Simulation summary

Nb2MoGe2 (space group P4/mbm, tetragonal) by PBEsol → C33 274.1 GPa, C44 135.0 GPa, highest Γ-point phonon frequency of the simulation cell 303.3 cm⁻¹, Poisson's ratio (Hill) 0.279, longitudinal wave velocity of the polycrystalline aggregate 6.190 km s⁻¹, transverse wave speed cT in a polycrystalline solid 3.425 km s⁻¹
Hf2Ni4ZnIn (space group P-3m1) by PBEsol → C33 239.9 GPa, C44 55.85 GPa, Poisson's ratio (Hill) 0.346, longitudinal wave velocity of the polycrystalline aggregate 4.654 km s⁻¹, transverse wave speed cT in a polycrystalline solid 2.261 km s⁻¹, Debye temperature derived from elastic moduli 308.9 K
La3IrNi2Zn3 (space group P-62m, hexagonal) by PBEsol → C33 128.6 GPa, C44 42.32 GPa, Poisson's ratio (Hill) 0.334, longitudinal wave velocity of the polycrystalline aggregate 3.810 km s⁻¹, transverse wave speed cT in a polycrystalline solid 1.902 km s⁻¹, Debye temperature derived from elastic moduli 236.0 K
Ti3Ni5 (space group P4/mmm, tetragonal) by PBEsol → C33 316.7 GPa, C44 70.94 GPa, Poisson's ratio (Hill) 0.367
Sc5RuAl4 (space group P4/mmm, tetragonal) by PBEsol → C33 104.3 GPa, C44 88.80 GPa, Poisson's ratio (Hill) 0.263, longitudinal wave velocity of the polycrystalline aggregate 6.446 km s⁻¹, transverse wave speed cT in a polycrystalline solid 3.654 km s⁻¹, Debye temperature derived from elastic moduli 460.6 K
MgZrSb (space group I4/mmm) by PBEsol → C33 152.3 GPa, C44 28.22 GPa, Poisson's ratio (Hill) 0.297, longitudinal wave velocity of the polycrystalline aggregate 4.547 km s⁻¹, transverse wave speed cT in a polycrystalline solid 2.444 km s⁻¹, Debye temperature derived from elastic moduli 286.3 K
ScZr2Al (space group P4/mmm, tetragonal) by HSE12 → C33 132.9 GPa, C44 65.79 GPa, Poisson's ratio (Hill) 0.277
Y3CuZn2 (space group P4/mmm) by r²SCAN → C33 105.3 GPa, C44 41.73 GPa, Poisson's ratio (Hill) 0.273, longitudinal wave velocity of the polycrystalline aggregate 4.482 km s⁻¹, transverse wave speed cT in a polycrystalline solid 2.505 km s⁻¹, Debye temperature derived from elastic moduli 296.3 K
Ni3AuSb8 (space group R-3) by PBEsol → C33 147.8 GPa, C44 52.46 GPa, Poisson's ratio (Hill) 0.304, longitudinal wave velocity of the polycrystalline aggregate 4.242 km s⁻¹, transverse wave speed cT in a polycrystalline solid 2.252 km s⁻¹, Debye temperature derived from elastic moduli 271.4 K
W4Rh5Zn (space group P4/mmm, tetragonal) by PBEsol → C33 428.5 GPa, C44 180.1 GPa, Poisson's ratio (Hill) 0.279, longitudinal wave velocity of the polycrystalline aggregate 5.626 km s⁻¹, transverse wave speed cT in a polycrystalline solid 3.113 km s⁻¹, Debye temperature derived from elastic moduli 426.5 K
Sc6C2Bi3 (space group I4/mmm, tetragonal) by PBEsol → C33 130.7 GPa, C44 29.03 GPa, Poisson's ratio (Hill) 0.265, longitudinal wave velocity of the polycrystalline aggregate 4.547 km s⁻¹, transverse wave speed cT in a polycrystalline solid 2.572 km s⁻¹, Debye temperature derived from elastic moduli 307.9 K
Sr2SI2 (space group C2/m, monoclinic) by r2SCAN+D3(BJ) → C33 24.75 GPa, C44 6.23 GPa